With GGA-PBEsol, we obtain for LuAgO2 [P63/mmc] an elastic stiffness constant C$_{33}$ of 296.6 GPa, an elastic stiffness constant C$_{44}$ of 10.07 GPa and a Poisson's ratio from the Hill-averaged bulk and shear moduli of 0.378.
With DFT-LDA, we obtain for cobalt silicide (Co$_4$Si) [I4/m] (magnetic ordering: 120° spiral) a total magnetic moment per atom of 0.00 Bohr magnetons per atom.
With rMGGAC, we obtain for BSb [P42/mnm] a computed lowest direct band-gap energy E$_{dir}$ of 1.206 eV.
With WC, we obtain for scandium gallium aluminum nitride (ScGa$_2$AlN$_4$) [Pmm2] an atomic volume of 12.1 Å^3/atom.
Calculations on tantalum niobium carbide (Ta$_4$NbC$_4$) [I4/m] with AM05 yield a DOS near E$_F$ (about ±0.2 eV) of 0.358 states/eV per atom.
Calculations on intermetallic NbW$_4$Mo$_5$ [P4/mmm] (uniaxially strained by +1% along [001]) with r²SCAN yield an atomic volume of 16.1 Å^3/atom.
With GGA-PBEsol, we obtain for CsRbLi$_2$Cd$_2$Te$_4$ [C222] a K$_0$ of 20 GPa.
Calculations on barium lanthanum oxide (Ba$_2$La$_2$O$_5$) [P4/mmm] (in the Ba$_2$Y$_2$O$_5$ lattice) with DSH yield a computed lowest direct band-gap energy E$_{dir}$ of 4.098 eV.